crystal; symmetry; functional; bulk modulus B_0 [GPa]
trigonal La2Au6Al; P-3m1; DFT (r2SCAN); 99
triclinic C8H34Al2N6O16P4; P-1; r²SCAN+rVV10; 36
cubic TmNi4In; F-43m; DFT (r2SCAN); 154
tetragonal V2Al; I4/mmm; DFT (r2SCAN); 126